First-principles data

According to r2SCAN+rVV10, Ba3Ta2S7 in Cmmm has a mean atoms-in-molecules (AIM) basin volume for Ba of 26.5 Å³, a mean atoms-in-molecules (AIM) basin volume for Ta of 12.1 Å³ and a mean atoms-in-molecules (AIM) basin volume for S of 26.3 Å³.

At the r2SCAN level, orthorhombic AlGaZnZr in Pmmm shows a mean atoms-in-molecules (AIM) basin volume for Zr of 15.3 Å³, a mean atoms-in-molecules (AIM) basin volume for Zn of 16.7 Å³, a mean atoms-in-molecules (AIM) basin volume for Ga of 19.2 Å³ and a mean atoms-in-molecules (AIM) basin volume for Al of 15.0 Å³.

At the r2SCAN level, orthorhombic ZnCuNa2F8 in Cmmm shows a mean atoms-in-molecules (AIM) basin volume for Na of 7.7 Å³, a mean atoms-in-molecules (AIM) basin volume for Cu of 6.9 Å³, a mean atoms-in-molecules (AIM) basin volume for Zn of 8.4 Å³ and a mean atoms-in-molecules (AIM) basin volume for F of 14.8 Å³.

According to r2SCAN, monoclinic Ru3CrTa6 in P2_1/m has a mean atoms-in-molecules (AIM) basin volume for Ta of 15.0 Å³, a mean atoms-in-molecules (AIM) basin volume for Cr of 13.0 Å³ and a mean atoms-in-molecules (AIM) basin volume for Ru of 18.6 Å³.

According to r2SCAN+U, orthorhombic Li2Ti2P3O12 in Pbcn has a mean atoms-in-molecules (AIM) basin volume for Li of 3.2 Å³, a mean atoms-in-molecules (AIM) basin volume for Ti of 7.4 Å³, a mean atoms-in-molecules (AIM) basin volume for P of 2.8 Å³ and a mean atoms-in-molecules (AIM) basin volume for O of 16.2 Å³.

According to r2SCAN, orthorhombic CoCrNb in Amm2 has a mean atoms-in-molecules (AIM) basin volume for Nb of 14.6 Å³, a mean atoms-in-molecules (AIM) basin volume for Cr of 12.2 Å³ and a mean atoms-in-molecules (AIM) basin volume for Co of 13.3 Å³.

According to r2SCAN, orthorhombic InCu3La3 in Cmcm has a mean atoms-in-molecules (AIM) basin volume for La of 25.4 Å³, a mean atoms-in-molecules (AIM) basin volume for Cu of 21.3 Å³ and a mean atoms-in-molecules (AIM) basin volume for In of 29.1 Å³.

At the r2SCAN level, rhombohedral In4AuPd2Rh in R-3m shows a mean atoms-in-molecules (AIM) basin volume for Rh of 18.8 Å³, a mean atoms-in-molecules (AIM) basin volume for Pd of 18.4 Å³, a mean atoms-in-molecules (AIM) basin volume for Au of 21.8 Å³ and a mean atoms-in-molecules (AIM) basin volume for In of 16.1 Å³.

At the r2SCAN+rVV10 level, orthorhombic Bi5RhMg2 in Cmcm shows a mean atoms-in-molecules (AIM) basin volume for Mg of 7.4 Å³, a mean atoms-in-molecules (AIM) basin volume for Rh of 25.5 Å³ and a mean atoms-in-molecules (AIM) basin volume for Bi of 35.8 Å³.

At the r2SCAN level, ScCrAl5 in P4/mmm shows a mean atoms-in-molecules (AIM) basin volume for Sc of 11.5 Å³, a mean atoms-in-molecules (AIM) basin volume for Cr of 20.1 Å³ and a mean atoms-in-molecules (AIM) basin volume for Al of 18.0 Å³.

According to r2SCAN+rVV10, monoclinic C8H6AgNO2 in P2_1/c has a mean atoms-in-molecules (AIM) basin volume for Ag of 23.9 Å³, a mean atoms-in-molecules (AIM) basin volume for C of 9.3 Å³, a mean atoms-in-molecules (AIM) basin volume for O of 15.3 Å³, a mean atoms-in-molecules (AIM) basin volume for N of 12.5 Å³ and a mean atoms-in-molecules (AIM) basin volume for H of 5.4 Å³.

According to r2SCAN+rVV10, monoclinic ScAg2Te3 in P2_1/m has a mean atoms-in-molecules (AIM) basin volume for Ag of 21.0 Å³, a mean atoms-in-molecules (AIM) basin volume for Sc of 11.7 Å³ and a mean atoms-in-molecules (AIM) basin volume for Te of 37.9 Å³.

At the r2SCAN level, Sr2AlSbS5 in Cmc21 shows a mean atoms-in-molecules (AIM) basin volume for Sr of 18.7 Å³, a mean atoms-in-molecules (AIM) basin volume for Al of 5.3 Å³, a mean atoms-in-molecules (AIM) basin volume for Sb of 21.3 Å³ and a mean atoms-in-molecules (AIM) basin volume for S of 30.7 Å³.

At the r2SCAN level, cubic SnRhBa in P2_13 shows a mean atoms-in-molecules (AIM) basin volume for Ba of 29.7 Å³, a mean atoms-in-molecules (AIM) basin volume for Rh of 28.9 Å³ and a mean atoms-in-molecules (AIM) basin volume for Sn of 31.2 Å³.

According to r2SCAN, rhombohedral ZrSc3Ag3S8 in R-3m has a mean atoms-in-molecules (AIM) basin volume for Ag of 18.6 Å³, a mean atoms-in-molecules (AIM) basin volume for Sc of 10.1 Å³, a mean atoms-in-molecules (AIM) basin volume for Zr of 12.3 Å³ and a mean atoms-in-molecules (AIM) basin volume for S of 26.2 Å³.

At the r2SCAN level, RhIr7 in Fm-3m shows a mean atoms-in-molecules (AIM) basin volume for Rh of 12.7 Å³ and a mean atoms-in-molecules (AIM) basin volume for Ir of 14.4 Å³.